r²SCAN+U run on Ca2FeCrO5 in Pnma finished: formation energy = -2.63 eV per atom
r²SCAN+rVV10 run on V5Ru2Os in I4/mmm, (104)-oriented surface finished: surface energy = 3.57 J/m²